Simulation summary

r²SCAN+rVV10 gives an N atom (in C12H33HfN4; bonded to 2 C and Hf, and to Hf of the surface) of reacted Hf(NEtMe)4 (turned into C12H33HfN4 (with H from the slab, on Hf and O)) on hydroxylated (-111) facet of m-HfO2 bearing 2.3 terminal and 2.3 bridging OH groups plus 2.3 adsorbed H2O per nm² (coverage 0.76 per nm²) (remark: other products may be lower) a shortest N–C bond length of 1.48 Å, a largest bond length d(N–C) of 1.49 Å, a nitrogen–hafnium bond length of 2.30 Å, a r(N_ads–Hf_surf) of 2.53 Å and a height z (z = 0 at the top heavy atom of the adsorbate-free surface) of 0.6 Å.
r²SCAN+rVV10 gives an N atom (in C8H19HfN2O2; bonded to 2 C and Hf; one of 2 alike) of the adsorbed product of the step O-Hf(NEtMe)3* + AcOH → O-Hf(NEtMe)2(OAc)* + HNEtMe (earlier: Hf(NEtMe)4 binds at O-H and loses NEtMe as HNEtMe) on α-cristobalite SiO2(101) with 4.9 single silanols per nm² (coverage 0.61 per nm²) (remark: the product may have lower forms) a shortest N–C bond length of 1.45 Å, a largest bond length d(N–C) of 1.46 Å, a nitrogen–hafnium bond length of 2.02 Å and a height z (z = 0 at the top heavy atom of the adsorbate-free surface) of 2.0 Å.
r²SCAN+rVV10 predicts that an N atom (in C2H7NSi; bonded to 2 C and Si; accepting an H bond from O) of the adsorbed product of the step O-H* + O-SiH(NMe2)2* → (O)2SiH(NMe2)* + HNMe2 (earlier: SiH(NMe2)3 binds at O-H and loses NMe2 as HNMe2) on amorphous InGaZnO4 with 6.9 OH groups/nm² (coverage 0.86 per nm²) (remark: one small patch, and a learned potential made the glass; the surface is metastable, as it has a lower form; the product may have lower forms) has a shortest N–C bond length of 1.45 Å, a largest bond length d(N–C) of 1.46 Å, a nitrogen–silicon bond length of 1.75 Å, a H···acceptor distance of the hydrogen bond accepted from O of 2.11 Å and a height z (z = 0 at the top heavy atom of the adsorbate-free surface) of 0.0 Å.
r²SCAN+rVV10 gives an N atom (bonded to 2 C and Hf, and to In of the surface; one of 2 alike) of intact adsorbed Hf(NEtMe)4 on In2O3(111) (bixbyite, clean surface) (coverage 0.56 per nm²) a shortest N–C bond length of 1.47 Å, a largest bond length d(N–C) of 1.49 Å, a nitrogen–hafnium bond length of 2.20 Å, a r(N_ads–In_surf) of 2.31 Å and a height z (z = 0 at the top heavy atom of the adsorbate-free surface) of 1.3 Å.
r²SCAN+rVV10 predicts that an N atom (in C4H13AlNO; bonded to 3 C and Al) of the adsorbed product of the step O-AlH2(NEtMe2)* + H2O → O-AlH(OH)(NEtMe2)* + H2 (earlier: AlH3(NEtMe2) binds at O-H and loses H as H2) on hydroxylated (0001) surface of α-Al2O3 with a bridging OH density of 15.3 nm⁻² (coverage 0.73 per nm²) (remark: the product may have lower forms) has a shortest N–C bond length of 1.48 Å, a largest bond length d(N–C) of 1.49 Å, a nitrogen–aluminum bond length of 2.20 Å and a height z (z = 0 at the top heavy atom of the adsorbate-free surface) of 2.9 Å.
r²SCAN+rVV10 predicts that an N atom (bonded to 2 C and Si) of intact adsorbed SiH3(NEt2) on ruthenium (0001) bearing a complete H adlayer in the fcc positions (coverage 0.99 per nm²) has a shortest N–C bond length of 1.47 Å, a largest bond length d(N–C) of 1.48 Å, a nitrogen–silicon bond length of 1.76 Å and a height z (z = 0 at the top heavy atom of the adsorbate-free surface) of 2.8 Å.